Simulation summary

We ran G0W0@ωB97X-D3(BJ)//ωB97X-D3(BJ) on gaseous SiH(OEt) (name: ethoxohydridosilicon) (remark: not checked against measurements) and found that its IE of occupied level 9, numbered from the top with degenerate levels merged is 21.0 eV, its IE of occupied level 10, numbered from the top with degenerate levels merged is 24.6 eV and its IE of occupied level 11, numbered from the top with degenerate levels merged is 31.4 eV. We ran r²SCAN+rVV10//rev-vdW-DF2 on the loss of one H atom from adsorbed (CH3)2NNH2 to the Pt(111) surface, leaving CH3N(CH3)NH* and H* (remark: not checked against measurements) and found that its ΔE of reaction with adsorbates at infinite separation is -0.28 eV. We ran HISS on O vacancy decorated with 2 H atoms near the amorphous La<sub>2</sub>O<sub>3</sub>/amorphous SiO<sub>2</sub> interface (a-La<sub>2</sub>O<sub>3</sub> side of interface 1, d = 0.5 Å) (remark: one site in one model; not checked against measurements) and found that its passivation energy gain relative to 2 free H atoms (positive = bound), for charge +1 both with and without the added atoms is 5.35 eV. We ran HSE06-D3(BJ)//r²SCAN+rVV10 on the ligand transfer F* + Al(C2H5)3 → C2H5* + AlF(C2H5)2, which hands C2H5 to a top Si atom (originally bonded to 3 O and 1 F) on amorphous SiO<sub>2</sub> with 4.1 F/nm² (A = 1.45 nm² per surface cell) (remark: not checked against measurements; one patch of a glass that a learned potential made; the surface is metastable, as it has a lower form) and found that its energy of the most stable bound configuration located relative to reactants at infinite separation is -1.85 eV and its ΔE from the most strongly bound state found to the isolated products is 1.03 eV. We ran rev-vdW-DF2 on W_Ta in ε-TaN(10-11) (N termination, site depth 3.7 Å) (remark: this method missed its lab check on pure metals) and found that its energy to replace one tantalum atom with tungsten using the elemental solids as reservoirs is 2.19 eV. We ran r2SCAN on an O atom (bonded to 3 In and 1 Zn at 2.01 to 2.36 Å) in a-In–Ga–Zn–O with cation ratio In:Ga:Zn = 5:1:3 (sample 6, generated by quenching, no defect introduced) (remark: such values missed their lab check; a learned potential made the glass) and found that its ¹⁷O C_Q is -2.90 MHz and its η<sub>Q</sub> is 0.51. We ran r²SCAN+rVV10//rev-vdW-DF2 on the reaction SiCl4* → SiCl3* + Cl* on Ni-terminated δ-Ni2Si(100) (axes b < a < c) precovered with 2.9 CH2CHCH2 per nm² (1.05 nm² cell) (remark: the same calculation in rev-vdW-DF2 missed its lab check on clean surfaces' barriers; the layer rearranges into a higher form than its reference, and a lower one may exist) and found that its activation barrier relative to the adsorbed reactant is 0.92 eV and its transition-state energy relative to the gas-phase reactant is 0.41 eV. We ran harmonic transition-state theory on rev-vdW-DF2 on CH<sub>3</sub>CH(CH<sub>3</sub>)OH* dissociation to CH<sub>3</sub>CH(CH<sub>3</sub>)O* + H* on F/Mo(110) with 10.7 F atoms/nm² (lateral cell area: 1.12 nm²) (remark: this method missed its lab check on clean surfaces' barriers; the layer has a lower arrangement that the search missed; the barrier may be too high, as the path starts above the reactants' lowest state; may be too fast, as any rise to the separated fragments isn't counted) and found that its log10 of the forward rate coefficient in s⁻¹ at 200 °C is 6.0, its log10 of the forward rate coefficient in s⁻¹ at 300 °C is 7.2 and its log10 of the forward rate coefficient in s⁻¹ at 400 °C is 8.1. When a free-standing (101) film of 4 cation layers cut from polar orthorhombic (Pca21) HfO2 (polar axis c, 1×2 cell, with 1 × (O²⁻ added on the positive face and O²⁻ taken off on the negative face) per 73 Å² cell) is calculated with HSE06 on r²SCAN+rVV10 geometries (remark: not checked against measurements; the bare film is only metastable; it may have no barrier to the lower form; only metastable), the formation energy per surface charge pair, referenced to the bare film (negative values are favorable) is -0.603 eV and the ionisation energy minus that of the adsorbate-free film (taken from the bulk valence band edge, mean of both sides) is 0.55 eV. We ran LAK with a full core hole on r²SCAN geometries on an O atom (neighbours Zn at 1.99 Å (which has 4 O), In at 2.06 Å (5 O), In at 2.14 Å (6 O)) in a-In–Ga–Zn–O with cation ratio In:Ga:Zn = 2:1:2 (non-defective cell, melt-quench realization 4, spectrum broadened by 1 eV, photon energies calibrated using the experimental ZnO peak) (remark: such values missed their lab check; a learned potential made the glass) and found that its oxygen K-edge photoabsorption onset (defined by σ reaching 0.25 Mb) is 531.00 eV, its center of mass of the O K-edge XAS spectrum between 528 and 548 eV is 538.16 eV, its energy of the 1st of 4 peaks in the oxygen K-edge X-ray absorption spectrum is 532.3 eV, its photon energy of O K-edge absorption peak 2 of 4 is 534.7 eV, its O K-edge absorption peak energy (3rd of 4 peaks) is 538.7 eV and its O K-edge XAS peak position (4th of 4 peaks) is 542.7 eV. We ran rev-vdW-DF2 on the SiBrCH<sub>3</sub> adsorbate on a Sc/Si-terminated ScSi(010) slab (bulk axes c < a < b) (remark: some starts fell apart, so it may be short-lived) and found that its q<sub>ads</sub> (Bader) is -0.66 e, its work-function difference between the surface with and without the adsorbate, one adsorbate per 1.16 nm² is 0.80 eV and its top harmonic vibrational frequency of the adsorbed species is 2978 cm⁻¹. When a defect pair of magnesium replacing aluminum and carbon replacing nitrogen in wurtzite aluminum nitride (charge -1, spin 1/2, about C3v symmetry, nucleus: Mg with 3 N at 2.01 to 2.02 Å and 1 C at 2.16 Å, part of the defect, 2.16 Å from the atom with the most spin) is calculated with DD-PBE0 on HSE06 geometries (remark: the isotropic part lacks core polarization), the ²⁵Mg isotropic hyperfine coupling constant is -13.7 MHz and the b(²⁵Mg) = (A∥ − a)/2 is -3.72 MHz. When a Zn atom (bonded to 4 O; 3.79 Å from the defect) at an O vacancy (charge +2; the missing O was bonded to 4 Zn; nearest metals Zn at 2.1 Å, Zn at 2.4 Å, Zn at 2.6 Å, Zn at 3.0 Å and Ga at 3.2 Å) in amorphous ternary oxide containing gallium and zinc in a mole ratio of 1 to 5 is calculated with r2SCAN (remark: such values missed their lab check; a learned potential made the glass; includes a lasting rearrangement of the glass), the C_Q(⁶⁷Zn) is -34.0 MHz and the η<sub>Q</sub> is 0.65. We ran PBEsol on HSE06 geometries on a defect pair of an oxygen interstitial and zirconium replacing yttrium in cubic yttria (charge 0, spin 1/2, on the Y site with 6 O at a mean 2.28 Å, about C1 symmetry, nucleus: Zr with 7 O at 2.12 to 2.25 Å, part of the defect, 2.12 Å from the atom with the most spin) (remark: this charge is never the stable one; the isotropic part lacks core polarization) and found that its anisotropic component (A∥ − A<sub>iso</sub>)/2 of the ⁹¹Zr hyperfine tensor is 0.62 MHz. When an In atom (neighbours O at 2.02, 2.06, 2.07 and 2.08 Å; nearest metal Ga at 3.32 Å) in a-In–Ga–Zn–O with cation ratio In:Ga:Zn = 1:4:1 (sample 6, generated by quenching, no defect introduced) is calculated with r²SCAN ΔSCF (remark: not checked against measurements; a learned potential made the glass), the indium 3d core-level binding energy minus its mean value in the film without defects is 0.23 eV. When an ordered monolayer of the phosphonic acid C10H6F17O3P (R-PO(OH)2 → RPO3* + H2, R = 1H,1H,2H,2H-perfluorodecyl) on clean Au(111) (1-molecule cell, 2.29 molecules/nm²) is calculated with rev-vdW-DF2 (remark: not checked against measurements; without the herringbone reconstruction), the per-molecule reaction energy ΔE<sub>r</sub> (from the uncoated surface and gaseous reactant, ΔE<sub>r</sub> < 0 favorable) is 0.56 eV, the area-normalised energy of reaction between the uncoated substrate and the vapour (negative when exothermic) is 1.3 eV/nm² and the work function of the bare surface is 5.48 eV. We ran r²SCAN on HSE06 geometries on silicon replacing boron in zinc-blende boron nitride (charge 0, spin 1/2, about C3v symmetry, nucleus: N with 4 B at 1.57 Å, 2.99 Å from the atom with the most spin, mean of 3 alike) (remark: this charge is never the stable one; the cell is far too small for this state) and found that its ¹⁴N nuclear quadrupole coupling constant is 0.23 MHz and its spin density integrated over the atom's Voronoi cell is 0.005 electrons. We ran DD-r²SCAN on a defect pair of nitrogen replacing oxygen and arsenic replacing germanium in tetragonal germania (most stable configuration of each charge state) (remark: not checked against measurements) and found that its algebraically smallest eigenvalue of P<sub>ij</sub>, the elastic dipole tensor, in the 0 charge state (positive if the crystal expands) is 0.2 eV, its middle principal value of the elastic dipole tensor P<sub>ij</sub> at q = 0 (positive = expands the crystal) is 0.5 eV and its largest eigenvalue of the defect force-dipole tensor at charge 0 (positive when the defect expands the lattice) is 1.7 eV. We ran r²SCAN+rVV10 on rev-vdW-DF2 geometries on an ordered monolayer of the sulfonic acid C4H10O3S (R-SO3H → RSO3* + ½ H2, R = butyl) on clean (110) facet of RuAl (1-molecule cell, 3.99 molecules/nm²) (remark: this kind of calculation missed its lab check; r2SCAN+rVV10's magnetism here may be an artefact; such changes were mostly too negative) and found that its coating-induced work function change is -0.58 eV. When the decomposition of AlI<sub>3</sub>* to AlI<sub>2</sub>* + I* over Al/Ir-terminated IrAl(110) in the presence of coadsorbed PF<sub>3</sub> (2.9 nm⁻²) (lateral cell area: 1.02 nm²) is calculated with r²SCAN+rVV10//rev-vdW-DF2 (remark: the same calculation in rev-vdW-DF2 missed its lab check on clean surfaces' barriers; an adsorbed state may be short-lived; the saddle has no imaginary mode on a rigid slab; the layer rearranges into a higher form than its reference, and a lower one may exist), the activation barrier relative to the adsorbed reactant is 0.01 eV. When CH<sub>3</sub>C(CH<sub>2</sub>)CH<sub>3</sub> at Al-terminated ZrAl<sub>3</sub>(110) (D0₂₃ phase) is calculated with r²SCAN+rVV10//rev-vdW-DF2 (remark: the same calculation in rev-vdW-DF2 missed its lab check), the ΔE<sub>ads</sub> (negative for stable adsorption) is -0.87 eV and the reaction energy of formation from gaseous CH<sub>4</sub> and gaseous H<sub>2</sub> is 2.83 eV. When an H atom (of a hydroxyl; nearest O at 0.978 and 2.07 Å; its O has Ga at 1.95 Å (which has 4 O), In at 2.33 Å (6 O), In at 2.34 Å (6 O)) at an O vacancy holding two H (charge +2; as one H on metal and a hydroxyl; the missing O was bonded to 4 In; nearest metals In at 2.1 Å, In at 2.2 Å, In at 2.5 Å, In at 2.6 Å and Ga at 3.6 Å) in amorphous ternary oxide containing indium and gallium in a mole ratio of 2 to 1 is calculated with r2SCAN (remark: such values missed their lab check, which had only other elements; a learned potential made the glass), the electric quadrupole coupling constant C_Q of the ²H nucleus is 0.260 MHz and the η<sub>Q</sub> is 0.06. When acetylacetone (enol) adsorbed on hydroxylated MgO(111), with 13.1 bridging OH per nm² (coverage 1.09 × 10¹⁴ cm⁻², molecular state) is calculated with r²SCAN+rVV10 (remark: not checked against measurements; at best metastable, as a reacted form is lower in r2SCAN+rVV10), the binding energy to the surface (negative if bound) is -0.62 eV. When the reaction Ni(CH2CHCH2)(Cp)* → Ni(cyclo[CCHCHCHCH])(CH2CHCH2)* + H* on Ni/Si-terminated NiSi(111) precovered with 7.8 Ni per nm² (1.16 nm² cell) is calculated with rev-vdW-DF2 (remark: this method missed its lab check on clean surfaces' barriers; an adsorbed state may be short-lived), the activation barrier relative to the adsorbed reactant is 0.75 eV.